First-principles data

compound & space group & method & theoretical max. energy gap near E_F [eV] & theoretical E_LUMO − E_HOMO [eV] \\
\hline
AlGaPAs & #156 & r²SCAN+rVV10 & 1.532 & 1.532 \\